{"formula": "amorphous multicomponent oxide with In, Ga and Zn cations in a mole ratio of 4:1:1", "case": "nearest metal to an H on metal at interstitial H (charge -1)", "xc": "LAK ΔSCF on r²SCAN geometries", "remark": "not checked against measurements; a learned potential made the glass; some sites include a lasting rearrangement of the glass; most sites probably have a lower form", "scatter (1σ) of the core-level Zn 2p binding-energy shift (over 5 sites where that is Zn) [eV]": 0.11}
{"formula": "elementary step cyclo[C(CHCH)CHCHCHCH]* + O* -> cyclo[C(CHC)CHCHCHCH]* + OH* on the Ni(111) surface", "xc": "harmonic transition-state theory on r²SCAN+rVV10//rev-vdW-DF2", "remark": "the same calculation in rev-vdW-DF2 missed its lab check on barriers", "log10 of the forward rate constant in s⁻¹ (200 °C, per site at unit coverages)": 0.6, "log10 of the forward rate constant in s⁻¹ (300 °C, per site at unit coverages)": 2.8, "log10 of the forward rate constant in s⁻¹ (400 °C, per site at unit coverages)": 4.4, "log10 of the backward rate constant in s⁻¹ (300 °C, per site at unit coverages)": 3.4}
{"formula": "a-SiO2 slab with 4.1 surface OH per nm²", "case": "reaction O-H* + SiHCl3 → O-SiCl3* + H2, A = 1.45 nm² per cell", "xc": "r²SCAN+rVV10", "remark": "one patch of a glass that a learned potential made; the slab has a lower form", "length of the new Si-O bond in the product [Å]": 1.62, "length of the new H-O bond in the product [Å]": 0.96}
{"formula": "amorphous In-Ga-Zn oxide (In:Ga:Zn = 1:4:1)", "case": "O atom (bonded to 4 Ga at 1.93 to 2.16 Å), defect-free, quenched sample 2", "xc": "r²SCAN with semicore states", "remark": "such values missed their lab check; a learned potential made the glass", "quadrupole coupling C_Q of ¹⁷O [MHz]": -2.89}
{"formula": "Hf_Ta substitutional defect in amorphous Ru50Ta50", "case": "site average", "xc": "RPBE on r²SCAN geometries", "remark": "the same calculation in r2SCAN missed its lab check; a learned potential made the glass; only 2 sites gave a value; sites were chosen for an easy hop of the host's atom", "activation energy of the vacancy hop relative to Ta's own (barrier difference less binding) [eV]": -0.44}
{"formula": "Ir (iridium)", "sg": "Fm-3m", "case": "fully relaxed (111)[-1-12] shear deformation", "xc": "r²SCAN", "remark": "not checked against measurements; approximate; only a few wavevectors were tested", "true stress at the first instability (by a soft phonon) [GPa]": 29.0, "engineering shear strain at the first instability [%]": 15.7}
{"formula": "hydrogenated amorphous silicon carbide (SiC:H) with 42% H (modelled as Si40C44H60)", "case": "reaction Si-H + NH3 → Si-NH2 + H2 of one molecule with one Si-H bond, at one 1.5 Å bond picked for a low product, with the attacked Si bonded to 1 H and 3 C, and the leaving H to 1 Si, before the molecule comes", "xc": "r²SCAN+rVV10", "remark": "the glass is a bond-switching model", "Bader charge of the attacked Si [e]": 2.71, "Bader charge of the leaving H [e]": -0.66}
{"formula": "Pca2_1 Hf0.5Zr0.5O2 (100) slab in vacuum (4 cation layers)", "case": "polar c axis, layer-by-layer Hf/Zr ordering, no adsorbates", "xc": "r²SCAN+rVV10", "remark": "not checked against measurements; it may have no barrier to the lower form; only metastable", "mean bond length of O bound to 2 cations (at the polarization's positive face) [Å]": 2.02, "mean Bader charge of O bound to 2 cations (at the polarization's positive face) [e]": -1.27, "mean bond length of O bound to 3 cations (at the polarization's positive face) [Å]": 2.12, "mean Bader charge of O bound to 3 cations (at the polarization's positive face) [e]": -1.33}
{"formula": "the fourth transition state in the aqueous cleavage of the Si-N bond of Si(NH2)(OH)2-N(SiH3)2 (a cluster model of silicon nitride) by HF", "case": "3 further explicit waters, etchant at 1 mol/L, associative path; at this point: Si-N breaks", "xc": "ωB97M-V/SMD//B3LYP-D4", "Si-N Wiberg bond order (bond to the leaving group)": 0.23, "intrinsic atomic orbital charge on the central Si [e]": 1.87, "intrinsic atomic orbital charge on the leaving N [e]": -1.13}
{"formula": "isolated neutral Sc–Sc atom pair", "case": "lowest-energy state found, zero impact parameter, as a function of c.m. collision energy", "xc": "scalar-relativistic PBE0", "remark": "not checked against measurements", "distance of closest approach (at 1000 eV) [Å]": 0.4826, "distance of closest approach (at 3000 eV) [Å]": 0.3208}
{"formula": "MgO (magnesium oxide)", "case": "phosphorus atom occupying an oxygen lattice site, charge +1, spin 1, about D3d symmetry, nucleus: P with 6 Mg at 2.35 Å, part of the defect and with the most spin", "xc": "PBEsol on HSE06 geometries", "net spin on the atom (in its Voronoi cell) [electrons]": 1.044}
{"formula": "β-Si3N4(0001) with 6.0 surface NH2 and 6.0 surface NH species per square nanometre", "case": "reaction N-TaCl4* + NH3 → N-TaCl3(NH2)* + HCl (co-reactant's ligand exchange; following N-H* + TaCl5 → N-TaCl4* + HCl; the grafted Ta is bonded to one N of the surface; one surface proton has also moved), A = 1.50 nm² per surface cell", "xc": "transition-state theory on rev-vdW-DF2//r²SCAN+rVV10", "remark": "r2SCAN+rVV10 missed its lab check on barriers; the products lie above the transition state; the saddle may be that of another motion", "log10 of the rate of crossing the barrier in s⁻¹ (from the gas at 1 Torr, per free site, 100 °C)": -3.0, "log10 of the rate of crossing the barrier in s⁻¹ (from the gas at 1 Torr, per free site, 200 °C)": -2.0, "log10 of the rate of crossing the barrier in s⁻¹ (from the gas at 1 Torr, per free site, 300 °C)": -1.4, "log10 of the rate of crossing the barrier in s⁻¹ (from the gas at 1 Torr, per free site, 400 °C)": -0.9, "log10 of the rate constant of crossing the barrier in s⁻¹ (from the adsorbed state, 100 °C)": -2.4, "log10 of the rate constant of crossing the barrier in s⁻¹ (from the adsorbed state, 200 °C)": 0.5}
{"formula": "Rh(111) + 4.0 F nm⁻² (terrace)", "case": "etch step *RhF2 + *F → RhF3(g) (the Rh is an adatom, and takes F from the terrace), surface area of 0.99 nm² per cell", "xc": "transition-state theory on RPBE//r²SCAN+rVV10", "remark": "not checked against measurements; its electronic state is in doubt; r2SCAN+rVV10's magnetism here may be an artefact; the products lie above the transition state", "log10 of the rate constant of crossing the barrier in s⁻¹ (25 °C)": 6.0, "log10 of the rate constant of crossing the barrier in s⁻¹ (250 °C)": 9.0, "log10 of the rate constant of crossing the barrier in s⁻¹ (600 °C)": 10.6}
{"formula": "NH3 on unpassivated, bare Pd(111)", "case": "non-dissociative adsorption, θ = 0.95 nm⁻²", "xc": "RPBE", "remark": "the same calculation in r2SCAN+rVV10 missed its lab check", "adsorption energy (negative if bound) [eV]": -0.49}
{"formula": "Si (001) (2×1 phase, H-capped elsewhere)", "case": "band of the umbrella of CH3 bonded to Ge (one mode per cell) at the reacting site after the step SiH3CH3(g) → SiH3* + CH3* (at the two atoms of one dimer (bare Ge and bare Ge)), in-plane cell area of 2.4 nm²", "xc": "r²SCAN+rVV10", "remark": "the product may have lower forms", "harmonic wavenumber [cm-1]": 1229, "harmonic wavenumber with D in place of H [cm-1]": 950}
{"formula": "calcium- and hafnium-codoped wurtzite GaN, with 16.7% and 16.7% of cation sites occupied, respectively", "case": "(0001)-oriented film at 0% biaxial strain, single Ga32Ca8Hf8N48 special quasirandom structure", "xc": "GGA-PBEsol", "remark": "not checked against measurements", "static permittivity perpendicular to c (at fixed strain)": 11.68, "static permittivity along c (at fixed strain)": 14.26}
{"formula": "atomic hydrogen adsorbed on the Al–Rh-terminated (110) surface of RhAl", "case": "lowest-energy site at a coverage of 1.3 H/nm²", "xc": "BEEF-vdW on rescaled rev-vdW-DF2 geometries", "remark": "the same calculation in rev-vdW-DF2 missed its lab check on pure metals", "adsorption energy (H taken from gaseous ½ H2, negative if exothermic) [eV]": -0.25}
{"formula": "amorphous In-Ga oxide (In:Ga = 1:5)", "case": "O atom (bonded to 2 In and 2 Ga; 2.96 Å from the defect) at an O vacancy (charge 0; the missing O was bonded to 2 In and 2 Ga; nearest metals In at 2.0 Å, In at 2.0 Å, Ga at 2.1 Å, Ga at 2.5 Å and Ga at 3.1 Å)", "xc": "r²SCAN", "remark": "such values missed their lab check; a learned potential made the glass", "quadrupole coupling C_Q of ¹⁷O [MHz]": 3.70, "field-gradient asymmetry η": 0.57}
{"formula": "elementary step CH2OH* + * → HCHO* + H* on Ru(10-15)", "xc": "optB88-vdW//rev-vdW-DF2", "remark": "the same calculation in rev-vdW-DF2 missed its lab check", "activation barrier from the adsorbed reactant [eV]": 0.62}
{"formula": "Si-N cleavage reaction in the SiN_x wet etch by aqueous H3PO4 (model cluster SiF3-N(SiH3)2)", "case": "3 added explicit waters, c(etchant) = 1 mol/L, along the associative path", "xc": "ωB97M-V/SMD//B3LYP-D4", "remark": "this method missed its lab check; the change with temperature is unreliable; ωB97M-V's Si-N barriers are far below those from measured etch rates", "Gibbs energy barrier at 80 °C (largest rise from the reactants or any minimum reached first) [kJ/mol]": 56.3, "log10 of the Eyring rate per bond in s⁻¹ (80 °C, 1 mol/L of etchant)": 4.5, "Gibbs energy barrier at 160 °C (largest rise from the reactants or any minimum reached first) [kJ/mol]": 74.2, "log10 of the Eyring rate per bond in s⁻¹ (160 °C, 1 mol/L of etchant)": 4.0}
{"formula": "a-Al2O3 slab with 7.2 surface OH per nm²", "case": "reaction O-H* + MoO2Br2 → O-MoO2Br* + HBr at a full inhibitor layer of bis(dimethylamino)dimethylsilane (bound by SiMe2(NMe2)2 + H* → SiC4H12N* + C2H7N; 1.8 per nm²), less one molecule per cell,, 10 Pa gas pressure, 1.11 nm² cell", "xc": "transition-state theory on r²SCAN+rVV10", "remark": "not checked against measurements; one patch of a glass that a learned potential made; the slab has a lower form; with estimated vibrations", "log10 of the rate constant of desorption of the gaseous product in s⁻¹ (400 °C)": 12.4, "log10 of the reaction probability per collision (400 °C)": -0.1}
{"formula": "antipolar orthorhombic (Pbca) Hf0.5Zr0.5O2 with N on 9.38% of the anion sites and compensating vacancies on 4.69% of the O sites", "case": "stress-free, one quasi-random Hf16Zr16O55N6 cell", "xc": "HSE06 on r²SCAN+rVV10 geometries", "remark": "not checked against measurements; a more distorted form of the stress-free polar phase is lower", "energy relative to the polar Pca21 phase [meV per formula unit]": -17.9}
{"formula": "amorphous indium zinc oxide with an atomic In:Zn ratio of 2:1", "case": "In atom (neighbours O at 2.08, 2.15, 2.18, 2.22, 2.29 and 2.34 Å; nearest metal In at 3.23 Å; 3.3 Å from the defect) at an O vacancy (charge +2; the missing O was bonded to 3 In and 1 Zn; nearest metals Zn at 1.9 Å, In at 2.1 Å, In at 2.4 Å, In at 2.9 Å and In at 3.3 Å)", "xc": "r²SCAN ΔSCF", "remark": "not checked against measurements; a learned potential made the glass; includes a lasting rearrangement of the glass; without the cell's charged background, about 0.2 eV higher per unit of positive charge", "core-level In 3d binding-energy shift (relative to its element's mean in the defect-free film) [eV]": 0.40}
{"formula": "bond-breaking step that turns adsorbed HCHO into adsorbed CH2 plus oxygen adatom on N/Ti-terminated TiN(100)", "xc": "optB88-vdW//rev-vdW-DF2", "remark": "not checked against measurements", "reaction energy (each species adsorbed separately) [eV]": 0.23}